Calculated properties

SiO$_2$ (amorphous, surface OH: 4.1 nm⁻²), band of the symmetric Si-C stretch of CH3 bonded to Si (mixed with the motion of the slab's own bonds; one mode per cell) at the reacting site before the step O-H* + O-SiMe2(NMe2)* → (O)2SiMe2* + HNMe2 (earlier: SiMe2(NMe2)2 binds at O-H and loses NMe2 as HNMe2), A$_{cell}$ = 1.5 nm²; r2SCAN+rVV10 (remark: one small patch, and a learned potential made the glass; less sure, as it couples to atoms that were held); weight of the assigned motion in the band 33 %
otherwise H-covered Si(110), band of the wag of SiH2 bonded to two Si (one mode per cell) at the reacting site before the step Si2H5* → SiH* + SiH4(g) (at two bonded surface atoms (Si-Si2H5 and Si-H)), 1.3 nm² cell; r2SCAN+rVV10; weight of the assigned motion in the band 75 %